Computed values

* B2 ScZn (space group Pm-3m), r2SCAN structure: r2SCAN + Boltzmann transport with a constant mean free path (remark: this method missed its lab check; the mean Hall coefficient's sign depends on the scattering that is assumed) ordinary Hall effect (OHE) coefficient at 295 K (weak field, negative for electrons) 1.23 ×10⁻¹⁰ m³/C
* alpha-W, B$_{i}$ migration, path: the lowest for long-range travel: DFT-PBEsol E$_{mig}$ 1.63 eV
* C14 TiZn$_2$ (space group P6$_3$/mmc): optB88-vdW//rev-vdW-DF2 (remark: not checked against measurements) harmonic formation enthalpy at 298 K -0.186 eV per atom
* Tm-substituted polar orthorhombic HfO$_2$ with Tm on 12.5% of cation sites and 3.12% of the O sites vacant to compensate it, no applied stress, one SQS realization with cell contents Hf$_{28}$Tm$_4$O$_{62}$: r2SCAN+rVV10 effective coordination number of thulium 6.8, mean bond length around Tm 2.268 Å, effective coordination number of hafnium 6.5, mean bond length around Hf 2.124 Å, effective coordination number of oxygen 3.4, mean bond length around O 2.135 Å
* free-standing 1T-PtSe$_2$ ML with SH in place of one Se atom: DFT-HSE06 (remark: a hybrid suits the metal reservoir poorly; not checked against measurements) formation energy when neutral (from α-S, H2 gas and solid Se) 0.73 eV
* bixbyite In$_2$O$_3$, H$_{i}$–Ga$_{In}$, charge +1, on the In site with 6 O at 2.13 to 2.23 Å, atom: In with 6 O at 2.16 to 2.21 Å, 2.3 Å from the defect: r2SCAN ΔSCF (remark: such values missed their lab check, which had only other elements) In 3d core-level shift relative to the same site in the perfect crystal 0.57 eV, In 3d BE shift referenced to the mean over In sites in the pristine host 0.58 eV, initial-state contribution to the In 3d core-level shift relative to the same site in the perfect crystal 0.57 eV, screening contribution to the In 3d binding-energy shift with respect to the corresponding site in the pristine crystal 0.00 eV
* amorphous InGaZnO4 of low density (5.24 g/cm³), O atom (bonded to 1 In and 2 Ga at 1.83 to 2.12 Å), defect-free, quenched sample 5: HSE06 on r2SCAN geometries (remark: such values missed their lab check; a learned potential made the glass) ¹⁷O quadrupole coupling C_Q (eQV_zz/h) 5.47 MHz
* silicon-doped tetragonal HfO$_2$ (P42/nmc) at 12.5% cation substitution, dopants stacked in consecutive adjacent cation planes normal to the polar structure's b axis, Hf$_{28}$Si$_4$O$_{64}$ supercell, zero stress: DFT-r2SCAN (remark: the same calculation in r2SCAN+rVV10 missed its lab check; the monoclinic phase is strongly distorted) total energy difference with respect to the monoclinic polymorph 10.1 meV per formula unit